First-principles data

Compound	Space group	System	Method	Remark	Result
RhCl(CO)2* → Rh(CO)2* + Cl* on Rh(211) precovered with 7.5 NH/nm²	-	1.07 nm² cell	harmonic transition-state theory on rev-vdW-DF2	this method missed its lab check on clean surfaces' barriers; the layer rearranges into a higher form than its reference, and a lower one may exist; an adsorbed state may be short-lived; may be too fast, as any rise to the separated fragments isn't counted	log₁₀ of the forward rate constant kf (s⁻¹) at 200 °C 12.5; log₁₀ of the forward rate constant kf (s⁻¹) at 300 °C 12.5; log₁₀ of the forward rate constant kf (s⁻¹) at 400 °C 12.5
Ir	#225	randomly distributed Nb_Ir substitutional defects, 12.0 per 100 lattice sites	LDA on PBEsol geometries	-	g(EF), electronic density of states per atom at the Fermi level 0.82 states/(eV atom)
H3O⁺-mediated Si–Ge bond hydrolysis in SiH(GeH3)2–GeH3 (SiGe cluster model) in aqueous solution	-	3 further explicit waters, etchant at 1 mol/L, direct path with no adduct	ωB97M-V/SMD//B3LYP-D4	this method missed its lab check; probably too high, as the hydronium must stay beside the bond; ωB97M-V's barriers for Ge and SiGe are far above those from measured etch rates	ΔE‡_elec(gas) contribution to ΔG‡ (25 °C) 213.7 kJ/mol; continuum solvation component of the Gibbs free energy barrier at 25 °C -100.3 kJ/mol; ΔZPVE term in ΔG‡ (25 °C) -1.5 kJ/mol; ΔH_therm contribution to ΔG‡(25 °C) -4.0 kJ/mol; entropy term (-TΔS) of the free energy barrier at 25 °C 62.9 kJ/mol
hydroxylated α-Al2O3(0001) slab carrying 15.3 bridging OH groups per square nanometer of surface	-	surface Al atom (bonded to 6 O, and to Al of the adsorbate; 3.1 Å below the adsorbate-free surface's top heavy atom) beside the adsorbed product of the step O-H* + (O)2AlEt* → (O)3Al* + C2H6 (earlier: AlEt3 monomer binds at O-H and loses Et as C2H6, then the grafted group loses Et as C2H6 to another O-H), coverage 0.73 per nm²	r²SCAN+rVV10	the product may have lower forms	smallest bond length d(Al–O) 1.87 Å; max. Al-O bond distance 1.92 Å; d(Al–Al) to the adsorbate 2.68 Å
added Rh atom in a-Ru46W28N26	-	relaxed from the largest voids, mean over sites	r²SCAN	this method missed its lab check; a learned potential made the glass; the glass settled further at some sites; an estimate, as the glass settled further at some sites; single hops understate the barrier to diffusion	solution energy at the transition state of the lowest-barrier hop (bulk Rh reference) 1.77 eV
amorphous oxide with a metal composition of In:Ga:Zn = 1:3:2	-	O atom (bonded to 2 Ga and 1 Zn; 3.64 Å from the defect) at an O vacancy with one H 2.2 Å away (charge -1; as H on metal; the missing O was bonded to 3 Ga; the metals nearest to the vacant site are Ga at 1.6 Å, Ga at 1.6 Å, Ga at 2.5 Å, Ga at 3.2 Å and Ga at 3.3 Å)	LAK on r²SCAN geometries	such values missed their lab check; a learned potential made the glass; metals trap two of the electrons, and in HSE06 such forms are almost never as stable as charge +1	oxygen-17 quadrupolar coupling C_Q 4.98 MHz
bare β-Si3N4 (0001) surface	-	C atom (bonded to 3 H and C; 3.5 Å above the adsorbate-free surface's top heavy atom; one of 3 alike) of intact adsorbed Si(OEt)4, coverage 0.67 per nm²	HSE06 ΔSCF on r²SCAN+rVV10 geometries	its lab check passed, but had no case like this; the surface is metastable, as it has a lower form; partly dissociated, with a bond stretched by over 18%	EB(C 1s) (adsorbate-free surface E_vac = 0, calibrated to one experimental line) 290.81 eV
Y silicate Y-O scission by H2O2(aq) (cluster model Y(OH)2(H2O)-OSi(OH)3, no O-O scission)	-	3 further explicit waters, etchant at 1 mol/L, a path on which the metal first binds the new group	PBE0-D3(BJ)/SMD//B3LYP-D4	this method missed its lab check; includes the metal's uptake of water; the metal may hold too few waters; forms with a further bridge, which can be much lower, were left out	first transition-state free energy with respect to infinitely separated reactants (yttrium–oxygen bond formation and hydrogen transfer, 25 °C) -17.4 kJ/mol; relative Gibbs energy ΔG of the intermediate (bond uncleaved, incoming non-water group bound to the metal, 25 °C, separated reactants as zero) -52.2 kJ/mol; ΔG_TS2 relative to the free reactants (Y-O breaking, T = 25 °C) -17.2 kJ/mol
monoclinic HfO2	-	defect pair of Ba at the Hf position and Nb at the Hf position, charge -2, spin 1/2, about C1 symmetry, nucleus: Nb with 7 O at 1.92 to 2.38 Å, part of the defect and with the most spin	HSE06	transition-metal guests' couplings missed their lab check; the orbital term is left out, and may be large	dipolar ⁹³Nb hyperfine coupling T (A∥ = A_iso + 2T) -101 MHz
interstitial C near the interface of SiO2 on the polar faces of 4H-SiC (model 3)	-	0.6 Å into the amorphous SiO2 from interface 2, the C face, (000-1), of 4H-SiC against SiO2, bonded to 1 C + 1 O at charge +2, bonded to 1 C + 1 H + 1 O + 1 Si at charge -2	HSE06	one site in one model; the defect moves or rebonds away from this site	net spin moment of the cell at charge -2 0.00 μ_B; shortest bond length of the C atom, to H, charge state -2 1.094 Å; q_IAO(C), charge state -2 -0.20 e
4H-SiC	#186	defect pair of Sc at the Si position and O at an interstitial site, 4H polytype, charge 0, spin 1/2, on the quasi-cubic site of Si, about Cs symmetry, nucleus: C with 1 O at 1.36 Å, 2 Si at 1.83 Å and 1 Sc at 2.42 Å, with the most spin	HSE06	-	carbon-13 contact hyperfine coupling 68.4 MHz; dipolar part of the ¹³C hyperfine interaction, (A∥ − A_iso)/2 61.3 MHz; ∫(ρ↑ − ρ↓) dV over the atom's Voronoi cell 0.618 electrons; PAW-sphere s spin population of the atom 0.021 electrons; site-projected net spin of p character (PAW sphere) 0.327 electrons
gas-phase protolysis Cu(hfac)(vtms) + N2H4 → Cu(NH2NH)(vtms) + Hhfac	-	Hhfac: hexafluoroacetylacetone (enol), hfac: hexafluoroacetylacetonate, vtms: vinyltrimethylsilane, SiC5H12	PBE0-D3(BJ)//ωB97X-D3(BJ)	the same calculation in ωB97M-V missed its lab check on transition metals' reaction enthalpies	enthalpy of reaction at 298 K 154.3 kJ/mol
Si(100)-(2×1), with one H on each dimer atom	-	etch step H(g) → H (on the site's neighbour Si), with none of the surface's bonds parted, though Si-Si is stretched to 2.9 Å (the first reaction of H• near the C-Si back bond of (*Si)2(*SiH)CH; C in place of the reacting Si atom), 1.18 nm² cell	r²SCAN+rVV10	-	Si–H distance of the newly created bond at the product geometry 1.52 Å
amorphous In-Ga-Zn oxide (In:Ga:Zn = 3:2:1)	-	O atom (bonded to 1 In and 2 Ga; 3.07 Å from the defect) at an O vacancy holding two H (charge +2; as one H on metal and a hydroxyl; the missing O was bonded to 2 In, 1 Ga and 1 Zn; nearest metals Zn at 1.8 Å, Ga at 1.9 Å, In at 2.8 Å, In at 2.8 Å and In at 3.2 Å)	LAK on r²SCAN geometries	such values missed their lab check; a learned potential made the glass	oxygen-17 quadrupolar coupling C_Q 5.90 MHz
bimolecular gas-phase exchange Mo(CH2CHCH2)4 + SiH2Cl2 → Mo(CH2CHCH2)3Cl + SiH2ClCH2CHCH2	-	-	ωB97X-D3(BJ)	-	r(Mo–Cl) for the bond formed in the first product 2.39 Å; Mayer bond order (MBO) of the newly formed Mo–Cl bond in the first product 0.99; q_Hirshfeld(Mo) in product 1 0.54 e; r_Si–C (new bond in product 2) 1.87 Å; Si-C Mayer BO (bond formed, product 2) 1.05; q(Si) (Hirshfeld, second product) 0.34 e
bilayer of a-Al2O3 on top of a-In3GaZn2O8	-	Al atom (bonded to 5 O at 1.80 to 2.01 Å; 3.2 Å from the defect's centre; 1.8 Å into the amorphous Al2O3 from the interface) at an O vacancy (charge +2; 2.1 Å into the amorphous Al2O3 from the interface) in a stack	HSE06 ΔSCF	atoms' shifts narrowly missed their lab check; one small model of the interface; includes a wider rearrangement of the stack; atoms move off their sites; the frozen core made Al's shifts 12% off in test molecules	ΔBE(Al 2p) vs. the interior mean of defect-free amorphous Al2O3 0.68 eV
single Pd atom on bare low-quartz SiO2(0001) whose surface is closed by siloxane bridges	-	-	r²SCAN+rVV10	-	d_min(adatom–O) at the saddle point of the lowest-energy hopping path 2.55 Å; saddle-point height over the outermost atom of the clean surface, lowest-energy hopping path 1.77 Å; net Bader charge at the saddle point of the lowest-energy hopping path 0.03 e; adatom spin moment magnitude (Hirshfeld) at the lowest-barrier hopping saddle point 0.00 μ_B
the reaction SiH3Cl* → SiH3* + Cl* on Si-terminated NbSi2(10-12) precovered with 6.5 Br per nm²	-	1.53 nm² cell	rev-vdW-DF2	this method missed its lab check on clean surfaces' barriers; the surface itself rearranges; only an estimate, as no saddle converged	Ea from the adsorbed reactant 0.94 eV; reverse activation barrier from the separately adsorbed products 0.88 eV; transition-state energy referenced to the vapour-phase reactant 0.66 eV
zinc-blende GaP	F-43m	Au on Ga's site, charge -1, spin 1/2, about Cs symmetry, nucleus: P with 4 Ga at 2.36 to 2.38 Å, 7.69 Å from the atom with the most spin, mean of 2 alike	HSE06	the isotropic part lacks core polarization	³¹P isotropic hyperfine interaction a_iso 29.4 MHz; ³¹P dipolar HFC A_dip (A∥ = A_iso + 2A_dip) 9.09 MHz
amorphous In-Ga-O with In:Ga = 2:1	-	In atom (bonded to 7 O; to 6 O without the defect; 3.66 Å from the defect) at interstitial H (charge -1; as a hydroxyl; nearest metals Ga at 2.5 Å, In at 2.7 Å, In at 2.8 Å, In at 3.0 Å and In at 3.1 Å)	LAK on r²SCAN geometries	such values missed their lab check, which had only other elements; a learned potential made the glass; it may ionize in a larger cell; metals trap two of the electrons, and in HSE06 such forms are almost never as stable as charge +1; includes a lasting rearrangement of the glass	¹¹⁵In quadrupolar coupling constant C_Q 155 MHz
added Sb atom in a-Ta50Si20N30	-	relaxed from the largest voids, mean over sites	PBEsol on r²SCAN geometries	not checked against measurements; a learned potential made the glass; an estimate, as the glass settled further at some sites	solution energy referenced to bulk Sb 1.62 eV
amorphous oxide with a metal composition of In:Ga:Zn = 1:1:4	-	O atom (bonded to 4 Zn; 3.07 Å from the defect) at an O vacancy with one H 3.8 Å away (charge -1; as H on metal; the missing O was bonded to 1 In, 1 Ga and 2 Zn; the metals nearest to the vacant site are Zn at 1.6 Å, In at 1.6 Å, Zn at 2.1 Å, Zn at 2.4 Å and Ga at 2.9 Å)	LAK on r²SCAN geometries	such values missed their lab check; a learned potential made the glass; it may ionize in a larger cell; metals trap two of the electrons, and in HSE06 such forms are almost never as stable as charge +1	oxygen-17 quadrupolar coupling C_Q -2.41 MHz
wurtzite GaN	P63mc	Li on Ga's site next to interstitial F, charge -2, spin 1/2, about Cs symmetry, nucleus: N with 3 Ga at 1.88 to 1.93 Å, with the most spin	PBEsol on HSE06 geometries	-	isotropic ¹⁴N hfcc 25.7 MHz; dipolar hyperfine coupling T of ¹⁴N (A∥ = A_iso + 2T) 33.4 MHz; ¹⁴N quadrupole coupling constant e²qQ/h 2.91 MHz; ∫(ρ↑ − ρ↓) dV over the atom's Voronoi cell 0.689 electrons
dissociation of adsorbed CH3CH2CH3 into CH3CH2CH2* and H* on Al-terminated NiAl(100)	-	-	harmonic transition-state theory on rev-vdW-DF2	this method missed its lab check on barriers	log₁₀ of the forward rate constant kf (s⁻¹) at 200 °C 3.4; log₁₀ of the forward rate constant kf (s⁻¹) at 300 °C 4.8; log₁₀ of the forward rate constant kf (s⁻¹) at 400 °C 5.9; log10(k_rev/s⁻¹) at 300 °C, per site at unit coverages -0.3; log10 γ at 300 °C, γ = reaction probability per gas-surface collision -7.8